With ωB97M-V//PBE0-D3(BJ), we obtain for the gas-phase reaction WOCl4(SMe2) → WOCl4 + Me2S (remark: this method missed its lab check) a bond-breaking enthalpy at 298 K of 70.7 kJ mol⁻¹, a reaction free energy at 298 K and 1 bar of 23 kJ mol⁻¹, a reaction free energy at 500 K and 1 bar of -11 kJ mol⁻¹ and a reaction free energy at 700 K and 1 bar of -43 kJ mol⁻¹.
Calculations on the gas-phase reaction Rh(C5Me5)(chd) → Rh(C5Me5) + chd (chd: 1,3-cyclohexadiene) with ωB97M(2)//PBE0-D3(BJ) (remark: not checked against measurements) yield a bond-breaking enthalpy at 298 K of 388.3 kJ mol⁻¹.
Calculations on the gas-phase reaction GeMe(OH)3 → GeMe(OH)2 + OH with ωB97M-V//PBE0-D3(BJ) (remark: not checked against measurements) yield a bond-breaking enthalpy at 298 K of 442.2 kJ mol⁻¹, a reaction free energy at 298 K and 1 bar of 393 kJ mol⁻¹, a reaction free energy at 500 K and 1 bar of 359 kJ mol⁻¹ and a reaction free energy at 700 K and 1 bar of 325 kJ mol⁻¹.
Calculations on the gas-phase reaction ZrMe4 → ZrMe3 + Me with ωB97M-V//PBE0-D3(BJ) (remark: not checked against measurements) yield a bond-breaking enthalpy at 298 K of 316.1 kJ mol⁻¹, a reaction free energy at 298 K and 1 bar of 270 kJ mol⁻¹, a reaction free energy at 500 K and 1 bar of 236 kJ mol⁻¹ and a reaction free energy at 700 K and 1 bar of 202 kJ mol⁻¹.
Calculations on the gas-phase reaction NbBr5 → NbBr4 + Br with ωB97M(2)//PBE0-D3(BJ) (remark: not checked against measurements) yield a bond-breaking enthalpy at 298 K of 212.9 kJ mol⁻¹.
With r2SCAN-D4//PBE0-D3(BJ), we obtain for the gas-phase reaction TeCl(NEtMe) → TeCl + NEtMe (remark: not checked against measurements; spin-orbit coupling is treated only roughly) a bond-breaking enthalpy at 298 K of 175.4 kJ mol⁻¹.
With ωB97M(2)//PBE0-D3(BJ), we obtain for the gas-phase reaction InMe2(OAc) → InMe2 + OAc (remark: not checked against measurements) a bond-breaking enthalpy at 298 K of 452.8 kJ mol⁻¹.
Calculations on the gas-phase reaction Ba(OAc)2 → Ba(OAc) + OAc with r2SCAN-D4//PBE0-D3(BJ) (remark: not checked against measurements) yield a bond-breaking enthalpy at 298 K of 484.9 kJ mol⁻¹.